Calculated properties

When a Zn atom (bonded to 4 O at 1.90 to 2.09 Å) in amorphous indium zinc oxide with an atomic In:Zn ratio of 1:1 (pristine structure from quench run 4) is calculated with LAK on r²SCAN geometries (remark: such values missed their lab check; a learned potential made the glass), the ⁶⁷Zn quadrupolar coupling constant C_Q is -24.4 MHz.
We ran r²SCAN on a Zn atom (bonded to 5 O; to 4 O without the defect; 3.81 Å from the defect) at interstitial H (charge -1; as H on metal; nearest metals Ga at 1.6 Å, Ga at 2.2 Å, In at 2.2 Å, Ga at 2.8 Å and Zn at 3.0 Å) in InGaZnO4 (amorphous, quench rate = 270 K/ps) (remark: such values missed their lab check; a learned potential made the glass; usually not the lowest form at this charge) and found that its ⁶⁷Zn quadrupolar coupling constant C_Q is 24.2 MHz and its EFG asymmetry parameter η is 0.47.
When a Zn atom (bonded to 4 O at 1.91 to 2.13 Å) in In-Ga-Zn oxide (amorphous, 2:1:1 metal atomic ratio) (pristine structure from quench run 5) is calculated with r²SCAN with semicore states (remark: such values missed their lab check; a learned potential made the glass), the ⁶⁷Zn quadrupolar coupling constant C_Q is 28.1 MHz.
When a Zn atom (bonded to 5 O at 1.92 to 2.35 Å) in In-Ga-Zn oxide (amorphous, 3:1:1 metal atomic ratio) (pristine structure from quench run 2) is calculated with r²SCAN (remark: such values missed their lab check; a learned potential made the glass), the ⁶⁷Zn quadrupolar coupling constant C_Q is -24.8 MHz and the EFG asymmetry parameter η is 0.26.
We ran r²SCAN on a Zn atom (neighbours O at 1.97, 1.99 and 2.05 Å; H at 1.63 Å; nearest metal Zn at 2.85 Å; 1.63 Å from the defect) at an O vacancy holding two H (charge 0; as two H on metals; the missing O was bonded to 1 In, 1 Ga and 2 Zn; nearest metals Zn at 2.0 Å, Zn at 2.0 Å, Ga at 2.5 Å, In at 2.8 Å and Zn at 3.1 Å) in amorphous In-Ga-Zn oxide (In:Ga:Zn = 2:1:2) (remark: such values missed their lab check; a learned potential made the glass; includes a lasting rearrangement of the glass) and found that its ⁶⁷Zn quadrupolar coupling constant C_Q is 26.7 MHz and its EFG asymmetry parameter η is 0.28.
We ran r²SCAN on a Zn atom (bonded to 4 O; to 5 O without the defect; 2.58 Å from the defect) at an O vacancy holding one H (charge -1; as H on metal; the missing O was bonded to 2 Ga and 2 Zn; nearest metals Ga at 1.3 Å, Zn at 1.8 Å, Zn at 2.0 Å, Zn at 3.1 Å and Ga at 3.6 Å) in In-Ga-Zn oxide (amorphous, 1:3:6 metal atomic ratio) (remark: such values missed their lab check; a learned potential made the glass; metals trap two of the electrons, and in HSE06 such forms are almost never as stable as charge +1; includes a lasting rearrangement of the glass) and found that its ⁶⁷Zn quadrupolar coupling constant C_Q is 29.7 MHz and its EFG asymmetry parameter η is 0.34.
We ran r²SCAN on a Zn atom (bonded to 4 O at 1.95 to 2.04 Å) in amorphous In-Zn oxide (In:Zn = 2:1) (defect-free, quenched sample 1) (remark: such values missed their lab check; a learned potential made the glass; the sign means little, as η is near 1) and found that its ⁶⁷Zn quadrupolar coupling constant C_Q is -14.3 MHz and its EFG asymmetry parameter η is 0.94.
When a Zn atom (bonded to 4 O; 2.37 Å from the defect) at interstitial H (charge -1; as a hydroxyl; nearest metals Zn at 2.4 Å, Ga at 2.4 Å, Zn at 2.4 Å, Zn at 2.7 Å and Zn at 2.7 Å) in amorphous Ga-Zn oxide (Ga:Zn = 1:2) is calculated with HSE06 on r²SCAN geometries (remark: such values missed their lab check; a learned potential made the glass; metals trap two of the electrons, and in HSE06 such forms are almost never as stable as charge +1), the ⁶⁷Zn quadrupolar coupling constant C_Q is 33.5 MHz.
When a Zn atom (neighbours O at 1.87, 1.97, 2.07 and 2.20 Å; nearest metal Zn at 2.70 Å; 2.6 Å from the defect) at an O vacancy (charge +2; the missing O was bonded to 1 In and 3 Zn; nearest metals Zn at 1.7 Å, In at 2.0 Å, Zn at 2.6 Å, Zn at 3.1 Å and Zn at 3.2 Å) in amorphous indium zinc oxide with an atomic In:Zn ratio of 1:3 is calculated with LAK on r²SCAN geometries (remark: such values missed their lab check; a learned potential made the glass), the ⁶⁷Zn quadrupolar coupling constant C_Q is 35.9 MHz and the EFG asymmetry parameter η is 0.65.
When a Zn atom (bonded to 4 O at 1.95 to 2.15 Å) in In-Ga-Zn oxide (amorphous, 1:1:2 metal atomic ratio) (pristine structure from quench run 3) is calculated with HSE06 on r²SCAN geometries (remark: such values missed their lab check; a learned potential made the glass), the ⁶⁷Zn quadrupolar coupling constant C_Q is 26.6 MHz.
When a Zn atom (bonded to 4 O; 4.00 Å from the defect) at an O vacancy holding two H (charge +2; as one H on metal and a hydroxyl; the missing O was bonded to 1 In and 3 Zn; nearest metals Zn at 1.9 Å, Zn at 2.2 Å, In at 2.3 Å, Zn at 2.8 Å and Zn at 3.1 Å) in amorphous indium zinc oxide with an atomic In:Zn ratio of 1:5 is calculated with LAK on r²SCAN geometries (remark: such values missed their lab check; a learned potential made the glass), the ⁶⁷Zn quadrupolar coupling constant C_Q is 13.0 MHz.
When a Zn atom (bonded to 5 O at 2.01 to 2.19 Å) in In-Ga-Zn oxide (amorphous, 1:3:2 metal atomic ratio) (pristine structure from quench run 5) is calculated with r²SCAN with semicore states (remark: such values missed their lab check; a learned potential made the glass), the ⁶⁷Zn quadrupolar coupling constant C_Q is -19.8 MHz.
We ran r²SCAN with semicore states on a Zn atom (bonded to 5 O at 1.90 to 2.46 Å) in In-Ga-Zn oxide (amorphous, 4:2:3 metal atomic ratio) (pristine structure from quench run 5) (remark: such values missed their lab check; a learned potential made the glass) and found that its ⁶⁷Zn quadrupolar coupling constant C_Q is -25.2 MHz.
When a Zn atom (bonded to 4 O at 1.94 to 2.19 Å) in amorphous Ga-Zn oxide (Ga:Zn = 1:5) (defect-free, quenched sample 1) is calculated with r²SCAN (remark: such values missed their lab check; a learned potential made the glass), the ⁶⁷Zn quadrupolar coupling constant C_Q is 23.0 MHz and the EFG asymmetry parameter η is 0.23.
When a Zn atom (bonded to 4 O; 3.62 Å from the defect) at interstitial H (charge +1; as a hydroxyl; nearest metals Zn at 2.5 Å, Zn at 2.6 Å, In at 2.6 Å, In at 2.6 Å and In at 2.8 Å) in In-Ga-Zn oxide (amorphous, 5:1:6 metal atomic ratio) is calculated with r²SCAN (remark: such values missed their lab check; a learned potential made the glass), the ⁶⁷Zn quadrupolar coupling constant C_Q is 19.4 MHz and the EFG asymmetry parameter η is 0.45.
We ran HSE06 on r²SCAN geometries on a Zn atom (bonded to 4 O at 1.96 to 2.03 Å) in In-Ga-Zn oxide (amorphous, 1:1:4 metal atomic ratio) (pristine structure from quench run 3) (remark: such values missed their lab check; a learned potential made the glass) and found that its ⁶⁷Zn quadrupolar coupling constant C_Q is 17.9 MHz.
We ran LAK on r²SCAN geometries on a Zn atom (neighbours O at 1.94, 2.03 and 2.03 Å; H at 1.65 Å; nearest metal In at 3.06 Å; 1.65 Å from the defect) at interstitial H (charge -1; as H on metal; nearest metals Zn at 1.7 Å, Zn at 1.7 Å, In at 3.0 Å, In at 3.2 Å and Ga at 3.3 Å) in In-Ga-Zn oxide (amorphous, 3:1:2 metal atomic ratio) (remark: such values missed their lab check; a learned potential made the glass; the structure isn't a minimum in HSE06; usually not the lowest form at this charge; includes a lasting rearrangement of the glass) and found that its ⁶⁷Zn quadrupolar coupling constant C_Q is -11.1 MHz and its EFG asymmetry parameter η is 0.50.
When a Zn atom (bonded to 4 O at 1.89 to 2.11 Å) in amorphous indium zinc oxide with an atomic In:Zn ratio of 1:2 (pristine structure from quench run 2) is calculated with r²SCAN with semicore states (remark: such values missed their lab check; a learned potential made the glass), the ⁶⁷Zn quadrupolar coupling constant C_Q is 28.8 MHz.